Crystal; Symmetry; System; Method; Remark; Result
W3S8O; Cmmm; P = 2 GPa; DFT-PBEsol; without LO-TO splitting; top optical phonon 550 cm-1
YRh3P; I4mm; -; DFT-HSE06; without LO-TO splitting; top optical phonon 475 cm-1
Ti6Ga2O; Fm-3m; -; DFT-PBEsol; -; "shear modulus (Hill average) 56.46 GPa; Young's modulus (Hill average) 150.4 GPa; Poisson's ratio (Hill average) 0.332; longitudinal speed of sound in a polycrystal 6.280 km/s; transverse speed of sound in a polycrystal 3.152 km/s; elastic Debye temperature 432.9 K"
Ti2Ni; I4/mmm; under biaxial strain of +1.2% in the (001) plane; DFT-HSE06; -; lowest optical phonon at the zone centre (negative if imaginary) 166.5 cm⁻¹
TiAu2Ga; P63/mmc; -; r2SCAN+SOC; -; energy of formation -0.3 eV/atom
ordered Rb0.5Na0.5Br; R-3m; -; DFT-r2SCAN; -; "density 3.345 g/cm³; mean distance to the nearest neighbour 3.142 Å; lattice constant a 4.504 Å; lattice constant c 22.75 Å; mean distance from the Na site to its 6 nearest neighbours 3.058 Å"
Ba2Sr2AsSbI2; P2/m; lattice fixed to that of Ba2Sr2AsSbBr2; DFT-r2SCAN; -; calculated band gap 1.1 eV
InAl2As3; Pmn21; -; DFT-r2SCAN; -; "hole mass (harmonic mean over directions) 0.362 m_e; shear modulus (Hill average) 39.14 GPa; Young's modulus (Hill average) 98.86 GPa; Poisson's ratio (Hill average) 0.263; Vickers hardness (empirical estimate) 5.909 GPa"